Calculated properties

| Formula | System | Method | Remark | ΔE relative to the polar Pca2_1 phase [meV per formula unit] |
|---|---|---|---|---|
| antipolar o-Hf0.5Zr0.5O2 (Pbca) with 12.5% of cation sites occupied by Sc and 6.25% by Mo | zero stress, one Hf13Zr13Sc4Mo2O64 special quasirandom structure (SQS) | PBEsol | not checked against measurements | -3.6 |
| tetragonal (P42/nmc) ZrO2 with Y on 6.25% of the cation sites and Cl on 3.12% of the anion sites | stress-free, one quasi-random Zr30Y2O62Cl2 cell | HSE06 on r2SCAN+rVV10 geometries | the same calculation in r2SCAN+rVV10 missed its lab check | 29.1 |
| P21/c ZrO2 with 18.8% of the cations replaced by Tm, charge-balanced by O vacancies at 4.69% site concentration | zero stress, one Zr26Tm6O61 special quasirandom structure (SQS) | HSE06 on r2SCAN+rVV10 geometries | not checked against measurements; the polar phase is strongly distorted; the monoclinic phase is strongly distorted | -30.1 |
| Mg-doped antipolar orthorhombic Pbca Hf0.25Zr0.75O2 with 6.25% Mg on the cation sites and 3.12% charge-compensating O vacancies on the O sites | zero stress, one Zr23Hf7Mg2O62 special quasirandom structure (SQS) | r2SCAN+rVV10 | not checked against measurements | -11.6 |